First-principles data

r2SCAN gives wurtzite AlN with 25% Mg and 12.5% Ta on the cation sublattice ((0001) film, ε$_{xx}$ = ε$_{yy}$ = 0%, single SQS cell (Al$_{30}$Mg$_{12}$Ta$_{6}$N$_{48}$)) (remark: the same calculation in r2SCAN+rVV10 missed its lab check) a kt2 (electromechanical coupling) of 14.2 %.
r2SCAN+rVV10 gives wurtzite AlN with 8.33% B and 8.33% Gd on the cation sublattice (zero pressure, one Al$_{40}$B$_{4}$Gd$_{4}$N$_{48}$ SQS) (remark: this method missed its lab check) a kt2 (electromechanical coupling) of 8.4 %.
r2SCAN+rVV10 gives wurtzite Al$_{0.75}$Sc$_{0.25}$N with 8.33% Zn and 8.33% Hf on the cation sublattice (zero pressure, one Al$_{28}$Sc$_{12}$Hf$_{4}$Zn$_{4}$N$_{48}$ SQS) (remark: this method missed its lab check) a kt2 (electromechanical coupling) of 20.6 %.
r2SCAN+rVV10 predicts that wurtzite Al$_{0.67}$Sc$_{0.33}$N doped with 12.5% Gd on the cation sites (zero pressure, one Al$_{26}$Sc$_{16}$Gd$_{6}$N$_{48}$ SQS) (remark: this method missed its lab check) has a kt2 (electromechanical coupling) of 21.3 %.
PBEsol predicts that wurtzite GaN doped with 33.3% Gd on the cation sites ((0001) film, ε$_{xx}$ = ε$_{yy}$ = -2%, single SQS cell (Ga$_{32}$Gd$_{16}$N$_{48}$)) (remark: not checked against measurements) has a kt2 (electromechanical coupling) of 3.2 %.
r2SCAN gives wurtzite GaN with 4.17% Ca and 2.08% Nb on the cation sublattice (zero pressure, one Ga$_{45}$Ca$_{2}$NbN$_{48}$ SQS) (remark: not checked against measurements) a kt2 (electromechanical coupling) of 1.8 %.
r2SCAN+rVV10 gives wurtzite Al$_{0.67}$Sc$_{0.33}$N doped with 16.7% Ga on the cation sites (zero pressure, one Al$_{24}$Sc$_{16}$Ga$_{8}$N$_{48}$ SQS) (remark: this method missed its lab check) a kt2 (electromechanical coupling) of 17.9 %.
r2SCAN+rVV10 gives wurtzite ZnO with 4.17% Na and 4.17% In on the cation sublattice (zero pressure, one Zn$_{44}$Na$_{2}$In$_{2}$O$_{48}$ SQS) (remark: not checked against measurements) a kt2 (electromechanical coupling) of 10.5 %.
r2SCAN gives Ca-substituted wurtzite Al$_{0.67}$Sc$_{0.33}$N, 12.5% on cation sites, with 4.17% of N sites vacant to compensate (zero pressure, one Al$_{26}$Sc$_{16}$Ca$_{6}$N$_{46}$ SQS) (remark: the same calculation in r2SCAN+rVV10 missed its lab check; linear only in small strains) a kt2 (electromechanical coupling) of 28.1 %.
r2SCAN+rVV10 predicts that wurtzite ZnO doped with 8.33% Be on the cation sites ((0001) film, ε$_{xx}$ = ε$_{yy}$ = +2%, single SQS cell (Zn$_{44}$Be$_{4}$O$_{48}$)) (remark: not checked against measurements) has a kt2 (electromechanical coupling) of 13.0 %.
r2SCAN gives wurtzite Al0.75Sc0.25N with Hf on 6.25% of the cation sites and compensating vacancies on 2.08% of the cation sites ((0001) film at +1% biaxial strain, one quasi-random Al32Sc12Hf3N48 cell) (remark: the same calculation in r2SCAN+rVV10 missed its lab check) a kt2 (electromechanical coupling) of 23.0 %.
r2SCAN+rVV10 predicts that wurtzite Ga0.75Sc0.25N with Lu on 8.33% of the cation sites (stress-free, one quasi-random Ga32Sc12Lu4N48 cell) (remark: not checked against measurements) has a kt2 (electromechanical coupling) of 11.7 %.
LDA gives wurtzite Al0.75Sc0.25N with Y on 16.7% of the cation sites ((0001) film at +3% biaxial strain, one quasi-random Al28Sc12Y8N48 cell) (remark: the same calculation in r2SCAN+rVV10 missed its lab check) a kt2 (electromechanical coupling) of 43.4 %.
r2SCAN+rVV10 predicts that wurtzite GaN with 16.7% Mg and 16.7% Hf on the cation sublattice ((0001) film, ε$_{xx}$ = ε$_{yy}$ = -2%, single SQS cell (Ga$_{32}$Mg$_{8}$Hf$_{8}$N$_{48}$)) (remark: not checked against measurements) has a kt2 (electromechanical coupling) of 3.7 %.
PBEsol predicts that wurtzite AlN with Sr on 25% of the cation sites and Hf on 25% of the cation sites (stress-free, one quasi-random Al24Sr12Hf12N48 cell) (remark: the same calculation in r2SCAN+rVV10 missed its lab check) has a kt2 (electromechanical coupling) of 12.9 %.
r2SCAN gives wurtzite AlN with 8.33% Ca and 8.33% Ti on the cation sublattice ((0001) film, ε$_{xx}$ = ε$_{yy}$ = -2%, single SQS cell (Al$_{40}$Ca$_{4}$Ti$_{4}$N$_{48}$)) (remark: the same calculation in r2SCAN+rVV10 missed its lab check) a kt2 (electromechanical coupling) of 4.1 %.
HSE06 gives wurtzite ZnO doped with 8.33% Mg on the cation sites (zero pressure, one Zn$_{44}$Mg$_{4}$O$_{48}$ SQS) (remark: not checked against measurements) a kt2 (electromechanical coupling) of 7.9 %.
PBEsol predicts that wurtzite GaN with 12.5% Mg and 12.5% Ti on the cation sublattice (zero pressure, one Ga$_{36}$Mg$_{6}$Ti$_{6}$N$_{48}$ SQS) (remark: not checked against measurements) has a kt2 (electromechanical coupling) of 3.4 %.
HSE06 gives wurtzite-type Zn$_{0.67}$Mg$_{0.33}$O containing 2.08 at.% substitutional selenium on an anion basis (zero pressure, one Zn$_{32}$Mg$_{16}$O$_{47}$Se SQS) (remark: not checked against measurements) a kt2 (electromechanical coupling) of 11.2 %.
r2SCAN gives wurtzite GaN with La on 8.33% of the cation sites (stress-free, one quasi-random Ga44La4N48 cell) (remark: not checked against measurements) a kt2 (electromechanical coupling) of 1.9 %.
r2SCAN+rVV10 gives wurtzite Zn0.67Mg0.33O with Ga on 12.5% of the cation sites and compensating vacancies on 6.25% of the cation sites (stress-free, one quasi-random Zn23Mg16Ga6O48 cell) (remark: not checked against measurements) a kt2 (electromechanical coupling) of 21.7 %.
LDA gives wurtzite AlN with Ca on 16.7% of the cation sites and Si on 16.7% of the cation sites ((0001) film at 0% biaxial strain, one quasi-random Al32Ca8Si8N48 cell) (remark: the same calculation in r2SCAN+rVV10 missed its lab check) a kt2 (electromechanical coupling) of 5.8 %.
r2SCAN+rVV10 gives wurtzite-type Al$_{0.67}$Sc$_{0.33}$N containing 2.08 at.% substitutional arsenic on an anion basis (zero pressure, one Al$_{32}$Sc$_{16}$N$_{47}$As SQS) (remark: this method missed its lab check) a kt2 (electromechanical coupling) of 18.3 %.
LDA predicts that O-doped wurtzite Al$_{0.75}$Sc$_{0.25}$N with O on 12.5% of anion sites and charge-compensating vacancies on 4.17% of cation sites (zero pressure, one Al$_{34}$Sc$_{12}$N$_{42}$O$_{6}$ SQS) (remark: the same calculation in r2SCAN+rVV10 missed its lab check) has a kt2 (electromechanical coupling) of 17.2 %.